Simulation summary

With PBE0-D3(BJ)//ωB97X-D3(BJ), we obtain for dissociative ionization of gas-phase YI3 by electron impact to give YI2⁺ + I + 2e⁻ (remark: not checked against measurements) a 0 K thermochemical threshold energy of 10.29 eV.
Calculations on the gas-phase dissociative electron attachment e⁻ + TeCl(OEt) → TeCl⁻ + OEt with B2GP-PLYP-D3(BJ)//ωB97X-D3(BJ) (remark: not checked against measurements; a structure keeps a stray imaginary mode) yield a 0 K thermochemical threshold energy of -0.01 eV.